DFT results

crystal, space group, method, result
NiCu2Zn5, I4/mmm, r²SCAN, PDOS(E_F) of nickel 3d orbitals per eV per atom of Ni 0.55; PDOS(E_F) of copper 3d orbitals per eV per atom of Cu 0.070; PDOS(E_F) of zinc 3d orbitals per eV per atom of Zn 0.007
rhombohedral NdAl3(BO3)4, -, r²SCAN, energy spacing of the two uppermost valence bands 0.14 eV
Cu-Zn compound Cu2Zn, "Cmcm, no. 63", r²SCAN, Cu 3d electron count per atom (filled states) 9.8; mean energy of the filled copper 3d states measured from the Fermi level -3.25 eV; Zn 3d electron count per atom (filled states) 10; mean energy of the filled zinc 3d states measured from the Fermi level -7.75 eV
magnesium beryllium phosphide MgBe2P2, "P-3m1, no. 164", r²SCAN, conduction-band effective mass parallel to the ab plane 0.39 m₀; electron m* (∥ c) 0.25 m₀
Ti-V-Ni compound Ti4VNi3, "P4/mmm, no. 123", r²SCAN, V_zz at the V nucleus 4.41 ×10²¹ V/m²; asymmetry parameter of the electric field gradient at V 0.00; V quadrupolar coupling constant C_Q (absolute value) 5.54 MHz; highest pure quadrupole resonance frequency of vanadium 1.19 MHz
Ba2SnS4, P21/m, r²SCAN+rVV10, E_form -1.70 eV/atom
potassium zinc aluminum fluoride KZnAlF6, "Pnma, no. 62", HSE06, calculated lowest direct bandgap 7.64 eV; calculated band gap including spin-orbit coupling 7.63 eV
Sc-Rh-Ag compound Sc4RhAg3, "P4/mmm, no. 123", r²SCAN, shortest Sc–Rh distance 2.82 angstrom; shortest Sc–Ag distance 2.94 angstrom
Ni-Au-Zn compound NiAuZn, "Cm, no. 8", r²SCAN, imaginary part of the interband dielectric function at 0.5 eV 38; imaginary part of the interband dielectric function at 0.75 eV 36; imaginary part of the interband dielectric function at 1 eV 34; imaginary part of the interband dielectric function at 1.25 eV 28; imaginary part of the interband dielectric function at 1.5 eV 22; imaginary part of the interband dielectric function at 2 eV 18
Ca-Rh-In compound Ca2Rh2In, "Immm, no. 71", r²SCAN, hyperbolic window width 0.00 eV; average imaginary part of the interband relative permittivity (800–2500 nm) 26
CrP, P63/mmc, r²SCAN, "resistivity × MFP, worst axis 44.5 ×10⁻¹⁶ Ω m²"
titanium niobium silicide Ti2Nb3Si4, "P21/c, no. 14", r²SCAN, mean atoms-in-molecules (AIM) basin volume for Ti 11.3 Å3; mean atoms-in-molecules (AIM) basin volume for Nb 14.7 Å3; mean atoms-in-molecules (AIM) basin volume for Si 18.7 Å3
silver magnesium titanium sulfide Ag2MgTiS4, "I-4, no. 82", r²SCAN, pressure derivative of the band gap -2.5 meV/GPa; calculated change in band gap per unit volumetric strain 0.15 eV; calculated logarithmic volume derivative of the minimum direct bandgap -0.38 eV; modulus of hydrostatic compression 60.2 GPa
ZrIr, Cmcm, r²SCAN, ε_1 at 633 nm 5.2; imaginary relative permittivity (2nk) at 633 nm 25
strontium nickel germanide Sr3Ni4Ge4, "I-43m, no. 217", r²SCAN, imaginary part of the interband dielectric function at 3 eV 9.0; imaginary part of the interband dielectric function at 5 eV 7.0
MoNi2Rh, Pnma, r²SCAN, bulk elastic modulus 266 GPa
Ca2GeSi, "Amm2, no. 38", r²SCAN, shear modulus μ 40.1 GPa; Young's modulus 96.5 GPa; ν 0.20; ρ_calc 3.11 g/cm3; modulus of hydrostatic compression 54.2 GPa; universal anisotropy index A^U 0.11
C32H34N4O10, "P-1, no. 2", r²SCAN+rVV10, effective mass m_n* for electrons 2° away from the a axis 4.4 m₀
spiroffite (Mn2Te3O8), -, r²SCAN+U, C46 -0.7 GPa
Mg-Ga-Al compound Mg3Ga2Al, "Ibam, no. 72", r²SCAN, "resistivity × MFP, worst axis 25.3 ×10⁻¹⁶ Ω m²"
strontium uranium oxide Sr6UO8, "Fm-3m, no. 225", r²SCAN+U, average Bader charge of Sr 1.56 e; average Bader charge of U 2.42 e; average Bader charge of O -1.47 e
C3H3AgN2, "Pbca, no. 61", r²SCAN+rVV10, shortest C–H distance 1.08 angstrom; shortest C–N distance 1.34 angstrom; shortest Ag–N distance 2.07 angstrom
MgNi6In6, Immm, r²SCAN, average Bader charge of Mg 1.59 e; average Bader charge of Ni -0.38 e; average Bader charge of In 0.11 e
Zn3TeO6, "P21/c, no. 14", r²SCAN, energy spacing of the two uppermost valence bands 0.08 eV